At the DFT-r2SCAN level, CaSeO4 (P6422) shows a m_e* (DOS) of 0.61 m₀, an effective density of states in the conduction band at 300 K of 1.2e+19 cm^-3, a CB1–CB2 separation of 1.14 eV, a hole mass of 5.2 m₀, a hole DOS mass m_dh of 4.5 m₀ and an effective DOS N_v (T = 300 K) of 2.4e+20 cm^-3.

According to r²SCAN+rVV10, monoclinic C7H3Cl2N (C2/m) has a m_e* (DOS) of 4.3 m₀, an effective density of states in the conduction band at 300 K of 2.2e+20 cm^-3, a CB1–CB2 separation of 0.00 eV, a hole mass of 8.0 m₀, a hole DOS mass m_dh of 7.2 m₀ and an effective DOS N_v (T = 300 K) of 4.9e+20 cm^-3.

At the DFT-r2SCAN level, orthorhombic CuMgP (Pnma) shows a m_e* (DOS) of 0.56 m₀, an effective density of states in the conduction band at 300 K of 1e+19 cm^-3, a CB1–CB2 separation of 0.87 eV, a hole mass of 0.38 m₀, a hole DOS mass m_dh of 1.1 m₀ and an effective DOS N_v (T = 300 K) of 2.8e+19 cm^-3.

According to r²SCAN+rVV10, monoclinic Cs2Hg2I4Br2·H2O (Pc) has a m_e* (DOS) of 0.39 m₀, an effective density of states in the conduction band at 300 K of 6.1e+18 cm^-3, a CB1–CB2 separation of 0.64 eV, a hole mass of 2.5 m₀, a hole DOS mass m_dh of 2.9 m₀ and an effective DOS N_v (T = 300 K) of 1.2e+20 cm^-3.

According to r²SCAN+U, monoclinic Na2MnS2O8 (C2/c) has a m_e* (DOS) of 0.57 m₀, an effective density of states in the conduction band at 300 K of 1.1e+19 cm^-3, an E(next same-spin CB) − E(lowest CB) of 0.36 eV, a hole mass of 9.4 m₀, a hole DOS mass m_dh of 12 m₀ and an effective DOS N_v (T = 300 K) of 1.1e+21 cm^-3.

According to r²SCAN+rVV10, monoclinic HgK2SiS4 (C2) has a m_e* (DOS) of 0.90 m₀, an effective density of states in the conduction band at 300 K of 2.1e+19 cm^-3, a CB1–CB2 separation of 1.45 eV, a hole mass of 1.6 m₀, a hole DOS mass m_dh of 1.7 m₀ and an effective DOS N_v (T = 300 K) of 5.3e+19 cm^-3.

At the r²SCAN+rVV10 level, monoclinic TaBaFrS4 (P2_1/m) shows a m_e* (DOS) of 5.4 m₀, an effective density of states in the conduction band at 300 K of 3.1e+20 cm^-3, a CB1–CB2 separation of 0.00 eV, a hole mass of 1.6 m₀, a hole DOS mass m_dh of 2.9 m₀ and an effective DOS N_v (T = 300 K) of 1.2e+20 cm^-3.

According to DFT-r2SCAN, TlZn4Sb3O12 (R3) has a m_e* (DOS) of 0.78 m₀, an effective density of states in the conduction band at 300 K of 1.7e+19 cm^-3, a CB1–CB2 separation of 2.03 eV, a hole mass of 2.9 m₀, a hole DOS mass m_dh of 4.4 m₀ and an effective DOS N_v (T = 300 K) of 2.3e+20 cm^-3.